DFT results

## rhombohedral Nb<sub>2</sub>LiKO<sub>6</sub> (No. 160)
SevenNet-0 (machine-learned potential) results
energy of formation: -2.2 eV/atom

## orthorhombic TiRbOSe (No. 25)
DFT-LDA results
energy of formation: -1.7 eV/atom

## orthorhombic InB<sub>2</sub>N<sub>3</sub> (No. 36)
SevenNet-l3i5 (machine-learned potential) results
energy of formation: -0.3 eV/atom

## Ag2CdSiSe4 (I-4)
GGA-PBEsol results
energy of formation: -0.3 eV/atom